Computed values

| crystal | space group | method | result |
|---|---|---|---|
| Ag2 Ga1 S1 Sc1 Se3 | P1 | PET-OMAD-S (machine-learned potential) | bulk modulus B 55 GPa |
| Te6 Ti2 Zr1 | P-31m | hybrid DFT (HSE06) | theoretical band-gap energy 0.0 eV |
| Ba4 Cu1 Zn1 | P4/mmm | DFT (PBEsol) | atomic volume 39 Å³ per atom |
| Ge2 Si1 | Fm-3m | HISS | softest optical mode frequency at q = 0 (negative if unstable) 141.8 1/cm |